The point defect N$_\text{O}$ in InGaZnO$_4$ (indium gallium zinc oxide) in P2/m (Ga and Zn ordered in rows, charge 0, spin 1/2, on the O site with 2 Ga and 2 Zn at a mean 2.03 Å, about Cs symmetry, nucleus: Ga with 4 O at 1.87 to 2.20 Å and 1 N at 1.92 Å, 1.92 Å from the atom with the most spin, mean of 2 alike) was studied in DD-PBE0 on HSE06 geometries (remark: the isotropic part lacks core polarization), where its A$_{iso}$(⁶⁹Ga) equals -123 MHz and its Ga-69 dipolar hyperfine constant A$_{dip}$ (A∥ = A$_{iso}$ + 2A_dip) equals 1.56 MHz.
a superlattice built from repeated rutile TiO$_2$/ZrO$_2$ (100) bilayers (2/2 periodicity in cation planes, stress-free cell of Pc symmetry) was studied in DD-PBE0 on r²SCAN+rVV10 geometries (remark: not checked against measurements), where its computed band gap equals 3.92 eV.
Within PBEsol ΔSCF on r²SCAN+rVV10 geometries, a Si atom (bonded to 3 H and N; one of 3 alike) of intact adsorbed trisilylamine on pristine p(2×2)-reconstructed Si(100) with buckled dimers (adsorbed at a surface density of 0.85 × 10¹⁴ per cm²) (remark: not checked against measurements; at best metastable, as a reacted form is lower) is found to have a Si 2p3/2 core-electron binding energy shift (ΔCEBE) relative to Si attached to 3 H and N in an isolated SiH$_3$(NSi$_2$H$_6$) molecule of -0.61 eV.
Within r²SCAN+rVV10//rev-vdW-DF2, the reaction iPr-dad* → CH3CH(CH3)NCHCHNC(CH3)CH3* + H* on Ni/Si-terminated NiSi(111) (iPr-dad: 1,4-diisopropyl-1,4-diazabutadiene) (remark: the same calculation in rev-vdW-DF2 missed its lab check; the surface itself rearranges) is found to have a forward activation barrier from the adsorbed reactant of 1.48 eV.
Within r²SCAN+rVV10, rock salt-type ZnO:Mg (4.17% of cations) (cell and ions relaxed to zero stress, single Zn$_{46}$Mg$_2$O$_{48}$ SQS cell) is found to have an ECN(Zn) of 6.0, a mean bond length of zinc atoms of 2.127 Å, an ECN(Mg) of 6.0, a mean bond length of magnesium atoms of 2.106 Å, an ECN(O) of 6.0 and a mean bond length of oxygen atoms of 2.126 Å.
Within rev-vdW-DF2, the Al-terminated RuAl(100) surface with one Al atom at 5.8 Å depth replaced by Sn is found to have a perpendicular height of tin measured from the outermost atoms of the clean surface of -5.76 Å, a shift of Sn from its lattice site of 0.04 Å, a closest tin–ruthenium contact distance of 2.64 Å, a closest tin–aluminum contact distance of 3.02 Å, a Bader charge on Sn of 0.56 e and a greatest distance moved by a host atom of 0.08 Å.
An O vacancy (charge +1; the missing O was bonded to 2 Ga and 1 Zn; nearest metals Ga at 1.7 Å, Zn at 1.9 Å, Zn at 2.5 Å, Ga at 3.2 Å and Zn at 3.6 Å) in Ga-Zn-O in the amorphous phase (Ga:Zn at. ratio 1:2) was studied in HSE06 on r²SCAN geometries (remark: not checked against measurements; a learned potential made the glass; this form is never the stable one in HSE06), where its second-moment width √M$_2$ of the full In, Ga and H ESR hyperfine envelope equals 56.6 mT, its rms EPR linewidth ΔB$_{rms}$ (whole pattern, In, Ga and H hyperfine structure, top-contributing nucleus left out) equals 1.5 mT and its spin participation number divided by the number of atoms in the cell (N ≈ 160) equals 0.044.
anatase TiO2 ((001) film clamped to the lattice of LaNiO3, space group I41/amd) was studied in r²SCAN+rVV10 (remark: not checked against measurements), where its O contribution to the valence band maximum equals 0.97 and its normalized projection of the CBM onto Ti atoms equals 0.98.
a free-standing (011) film of 8 cation layers cut from polar orthorhombic (Pca21) ZrO2 (polar axis c, with 1 HF taken up on each face per 38 Å² cell) was studied in r²SCAN+rVV10 (remark: not checked against measurements; includes the effect of the field from its faces' net charge; it may have no barrier to the lower form; rough, as the bare film leaves this phase; only metastable), where its average adsorption energy E$_{ads}$ per HF molecule, referenced to the clean slab (negative if favourable) equals -1.686 eV.
An O atom (bonded to 4 Zn; 3.04 Å from the defect) at interstitial H (charge -1; as H on metal; nearest metals Zn at 1.7 Å, Zn at 1.9 Å, In at 2.5 Å, Zn at 2.6 Å and Zn at 2.7 Å) in In-Zn-O in the amorphous phase (In:Zn at. ratio 1:5) was studied in LAK on r²SCAN geometries (remark: such values missed their lab check; a learned potential made the glass; usually not the lowest form at this charge; the sign means little, as η is near 1), where its ¹⁷O quadrupolar coupling constant C_Q equals 2.18 MHz.
Within ωB97M-V//ωB97X-D3(BJ), gaseous CH3CHSH (remark: not checked against measurements) is found to have an EA_ad of 0.49 eV.
Within B2GP-PLYP-D3(BJ)//ωB97X-D3(BJ), gaseous BiCl (name: bismuth monochloride) (remark: not checked against measurements) is found to have a first vertical ionization energy of 8.16 eV, an adiabatic ionisation energy of 8.15 eV, a vertical electron affinity of 1.41 eV, an EA_ad of 1.63 eV and a vertical detachment energy (VDE) of the anion of 1.63 eV.
a single Br atom on a freestanding 1H-WS$_2$ monolayer with one S vacancy in the top surface (where it lands from above) was studied in HSE06-D3(BJ) on r²SCAN+rVV10 geometries, where its total spin moment M$_s$ equals 1 μ_B and its computed gap between the highest occupied and lowest unoccupied states at Γ for a sheet supercell of 80 atoms equals 1.06 eV.
gaseous TiCp2Me2⁺ (doublet, cation of: bis(cyclopentadienyl)dimethyltitanium) was studied in ωB97X-D3(BJ), where its Hirshfeld spin population on each cyclopentadienyl ligand equals 0.01, its min. Hirshfeld spin on one Me ligand equals 0.00 and its max. Hirshfeld spin population per Me ligand equals 0.78.
C2* → 2 C* on the Al-terminated Al$_3$Ti(110) surface was studied in RPBE//rev-vdW-DF2 (remark: the saddle has no imaginary mode on a rigid slab), where its forward activation barrier from the adsorbed reactant equals 1.49 eV.
A surface In atom (bonded to 5 O, and to S of the adsorbate; 0.8 Å below the adsorbate-free surface's top heavy atom; one of 2 alike) beside reacted EtSH (split into C2H5S (on In) and H (on O)) on bare bixbyite In2O3(111) (coverage 0.56 per nm²) was studied in HSE06 ΔSCF on r²SCAN+rVV10 geometries (remark: its lab check passed, but had no case like this; other products may be lower), where its In 3d5/2 binding energy shift relative to the substrate peak equals 0.02 eV.